Crystal; Case; Functional; Remark; Quadrupole coupling C_Q of ⁷¹Ga [MHz]
amorphous InGaZnO4 of low density (5.24 g/cm³); "Ga atom (bonded to 4 O; 3.97 Å from the defect) at an O vacancy (charge 0; the missing O was bonded to 1 Ga and 2 Zn; nearest metals Ga at 1.4 Å, Zn at 1.6 Å, Zn at 2.4 Å, Zn at 3.2 Å and In at 3.5 Å)"; LAK on r2SCAN geometries; "such values missed their lab check; a learned potential made the glass"; 24.8